First-principles data

amorphous-phase MgAl2O4, one Ne atom, at one cell's bottleneck, in a ring of 2 Al, 2 Mg and 4 O atoms, centred 1.2 Å from the nearest atom of the undisturbed glass, closest contact Ne to Mg 1.93 Å by transition-state theory on r2SCAN+rVV10 (remark: not checked against measurements; a learned potential made the glass; bonds of the glass change; uncertain by an order of magnitude or more; a real film may be far more permeable) → decadic logarithm of the gas permeability coefficient in mol·m⁻¹·s⁻¹·Pa⁻¹ for that cell at infinite dilution and 25 °C -55.0, decadic logarithm of the gas permeability coefficient in mol·m⁻¹·s⁻¹·Pa⁻¹ for that cell at infinite dilution and 200 °C -39.9, decadic logarithm of the gas permeability coefficient in mol·m⁻¹·s⁻¹·Pa⁻¹ for that cell at infinite dilution and 400 °C -32.3
cubic GaAs, vacancy–Te complex (V(Ga)–Te(As)), charge 0, spin 1, about C3v symmetry, nucleus: Ga with 4 As at 2.45 to 2.46 Å, 4.82 Å from the atom with the most spin, mean of 6 alike by HSE06 (remark: the ground state is unsure; probably depends on the cell's size; the isotropic part lacks core polarization) → isotropic hyperfine parameter a(⁶⁹Ga) -5.87 MHz, ⁶⁹Ga anisotropic hyperfine parameter b (A∥ = a + 2b) 0.13 MHz
rutile GeO2, Hg atom occupying a Ge lattice site, net spin moment: 2 μB for charge 0, 1 μB for charge -1 by r2SCAN (remark: such barriers missed their lab check, and real ones can be far lower) → electron capture barrier from Marcus theory (initial charge state 0) 0.18 eV, Eb,p (classical, CC diagram, q = -1 before capture) 0.03 eV, Marcus-theory energy barrier to hole capture, initial charge -1 0.03 eV
unsupported (100) nanosheet comprising 6 cationic layers of orthorhombic Pca21-ZrO2, P ∥ c, 2 × (O → NH) per face, 26 Å² cell by HSE06 on r2SCAN+rVV10 geometries (remark: not checked against measurements; the bare film is only metastable) → reaction energy relative to the bare film per O replaced by NH, with NH3 consumed and H2O released (negative if favorable) 1.042 eV
PtF6 adsorbed on Si-terminated PtSi(011) (axes b < a < c) precovered with 3.8 N(CH3)2 per nm², 1.58 nm² cell by optB88-vdW//rev-vdW-DF2 (remark: the same calculation in rev-vdW-DF2 missed its lab check on clean surfaces; includes a transfer of charge that depends on the cell, and is probably overstated; an adsorbed state may be short-lived; only a state on top of the layer, and a chemisorbed one may have been missed) → energy of adsorption (negative = exothermic) -3.94 eV
interstitial O near the interface of amorphous La2O3 on amorphous SiO2, 1.8 Å into the amorphous La2O3 from interface 1, bonded to 4 La at charge +2, bonded to 4 La at charge -2 by HSE06 (remark: one site in one model; a metastable level; includes a wider rearrangement of the stack; the defect moves or rebonds away from this site; not converged with the cell's size; this method missed its lab check) → (0/-1) charge transition level above the VBM of amorphous La2O3 2.47 eV, energy from the 0/-1 transition level up to the amorphous La2O3 CBM 2.25 eV, (0/-1) charge transition level above the VBM of amorphous SiO2 4.55 eV, energy from the 0/-1 transition level up to the amorphous SiO2 CBM 2.92 eV, (-1/-2) charge transition level above the VBM of amorphous La2O3 1.12 eV, energy from the -1/-2 transition level up to the amorphous La2O3 CBM 3.61 eV
amorphous InGaZnO_x (In/Ga/Zn molar ratio 1/3/6), O atom (bonded to 1 Ga and 2 Zn at 1.85 to 2.03 Å), defect-free, melt-quenched sample 8 by r2SCAN (remark: such values missed their lab check; a learned potential made the glass) → oxygen-17 quadrupolar coupling C_Q 5.63 MHz, asymmetry ηQ of the quadrupole coupling tensor 0.40
surface-chlorinated monoclinic HfO2(-111) (Cl coverage: 9.2 atoms/nm²), ligand transfer Cl* + Htfac → tfac* + HCl (tfac = trifluoroacetylacetonate), which hands tfac to a top Hf atom (originally bonded to 4 O and 3 Cl), 1.31 nm² supercell by ωB97M-V//r2SCAN+rVV10 (remark: not checked against measurements; includes the strain of a crowded layer) → binding energy of the reactant on the surface before reaction (negative if bound) -0.62 eV
a free-standing (001) film of 6 cation layers cut from monoclinic (P21/c) Hf0.5Zr0.5O2, Hf and Zr in alternate planes, 2×1 cell, bare, doped with 2 Sc for Hf and 1 O vacancy per 53 Å² cell, dopants in the outermost cation layer at the face with the lower vacuum level before doping by one-shot HSE06 on r2SCAN+rVV10 orbitals and geometries (remark: not checked against measurements; the k-mesh can miss a band edge) → IP (face with the higher vacuum level prior to doping) 8.86 eV, IP (face with the lower vacuum level prior to doping) 8.15 eV, electron affinity at the face with the higher vacuum level before doping 3.25 eV, EA on the side with the lower vacuum level before dopant incorporation 2.55 eV, calculated energy gap (counting any surface states) 5.6 eV
gas-phase dissociative electron attachment e⁻ + Sc(OH)(OiPr)2 → Sc(OiPr)2⁻ + OH by PBE0-D3(BJ)//ωB97X-D3(BJ) (remark: not checked against measurements) → thermodynamic threshold energy at 0 K 4.64 eV
Hf1 O4 Zr1 [Pc], vacancy–La complex (V(O)–La(Hf)), spin-1/2 center of approximate C1 symmetry in the 0 charge state, on the O site bonded to 2 Hf and 1 Zr (mean bond length 2.11 Å), polar o-phase, Hf and Zr ordered on alternate (001) planes by PBEsol on HSE06 geometries → spin population summed over all Hf atoms 0.16 electrons, spin population summed over all La atoms 0.19 electrons, spin population summed over all O atoms 0.32 electrons, spin population summed over all Zr atoms 0.34 electrons
alpha-cristobalite SiO2 (101) (chlorine coverage: 4.9 atoms/nm²), recoil ejection of SiCl from the surface, single 39.05 eV recoil event, entire SiCl fragment knocked perpendicularly away from the surface, initially held by 3 Si–O bonds with its Si atom 1.88 Å lower than the highest atom, lateral cell area 1.63 nm², 0 K by r2SCAN molecular dynamics → max. SiCl restoring force 11.92 eV/Å, Δz of SiCl at F_max 0.960 angstrom, SiCl desorption angle, measured from the normal as it comes clear 8 deg, tangential translational energy of the SiCl fragment as it breaks free of the surface 0.34 eV, rotational and vibrational kinetic energy of SiCl on leaving the surface 0.19 eV, slab kinetic energy at the moment of SiCl escape 1.01 eV